At the optB88-vdW//rev-vdW-DF2 level, the decomposition of adsorbed cyclic CH(O)CHCHCHCH to adsorbed cyclopentadienyl and adsorbed atomic oxygen on the (0001) surface of ruthenium (remark: the same calculation in rev-vdW-DF2 missed its lab check) shows an activation barrier from the adsorbed reactant of 0.22 eV.
According to DFT (r2SCAN), the 17 O atoms (those within 4 Å of the defect) at an O vacancy holding two H (charge 0; as two H on metals; the missing O was bonded to 2 In and 2 Zn; nearest metals Zn at 1.8 Å, Zn at 2.0 Å, In at 2.2 Å, Ga at 3.4 Å and Ga at 3.5 Å) in melt-quenched amorphous InGaZnO4 (quench rate 270 K/ps) (remark: not checked against measurements; a learned potential made the glass; includes a lasting rearrangement of the glass) has a mean initial-state O 1s binding-energy shift (relative to the same atoms without the defect) of -0.14 eV.
According to PBEsol (partly with r2SCAN force constants) + T-matrix and Boltzmann transport, the N_O defect in B4 zinc oxide (q = -1, defect density 1×10²⁰ cm⁻³, without phonon-carrier scattering, orientational average) (remark: the same calculation in r2SCAN missed its lab check on dopants that give free carriers; the defect's scattering is probably a little low) has a lattice thermal conductivity at 200 K of 73.6 W/(m K), a lattice thermal conductivity at 400 K of 30.7 W/(m K) and a lattice thermal conductivity at 600 K of 18.3 W/(m K).
At the HSE06+rVV10 on r2SCAN+rVV10 geometries level, Ir adatom on free-standing 1L 1H-MoS2 with one V_Mo point defect (remark: the same calculation in r2SCAN+rVV10 missed its lab check) shows a binding energy (at its deepest site, against the free atom, positive if bound) of 11.35 eV and an energy relative to an adatom on the pristine sheet (at its deepest site) of -8.32 eV.
According to B2GP-PLYP-D3(BJ)//ωB97X-D3(BJ), the gas-phase ion-pair formation e⁻ + Pd(acac) → Pd⁺ + acac⁻ + e⁻ (acac: acetylacetonato) (remark: not checked against measurements) has a thermochemical threshold energy at 0 K of 8.14 eV.
According to DFT (r2SCAN), a Ga atom (neighbours O at 1.87, 1.95, 1.95 and 1.98 Å; H at 1.72 Å; nearest metal Zn at 2.90 Å; 1.72 Å from the defect) at interstitial H (charge -1; as H on metal; nearest metals Ga at 1.7 Å, In at 1.9 Å, Zn at 2.7 Å, In at 3.1 Å and Zn at 3.2 Å) in amorphous In-Ga-Zn-O (In:Ga:Zn = 1:1:2) (remark: such values missed their lab check; a learned potential made the glass; usually not the lowest form at this charge) has a quadrupole coupling C_Q of ⁷¹Ga of 16.4 MHz and a field-gradient asymmetry η of 0.46.
According to binary-encounter-Bethe (BEB) theory on Hartree-Fock orbitals with an ωB97M-V threshold, gaseous SeEt2 (name: diethylselenium) (remark: not checked against measurements) has a peak total electron-impact ionization cross section of 15.5 Å² and an electron energy at the peak of the ionization cross section of 68 eV.
At the ωB97X-D3(BJ) level, gaseous GaMePh (name: methyl(phenyl)gallium) shows a zero-point energy of 3.442 eV.